PBEsol on HSE06 geometries predicts that the $\mathrm{Os_{Mg}}$ defect in cubic magnesium monoxide (MgO) (#225) (charge -1, spin 1/2, about D4h symmetry, nucleus: Mg with 6 O at 1.90 to 2.13 Å, 4.33 Å from the atom with the most spin, mean of 2 alike) (remark: the isotropic part lacks core polarization) has an isotropic HFCC of magnesium-25 of -14.5 MHz and an anisotropic ²⁵Mg hyperfine coupling constant b (A∥ = a + 2b) of -0.48 MHz.